Calculated properties

SrYbPBr [R3m]
functional: r2SCAN+rVV10
first-neighbor distance r(Yb–P): 2.80 Å
first-neighbor distance r(Sr–P): 2.97 Å
first-neighbor distance r(Yb–Br): 3.15 Å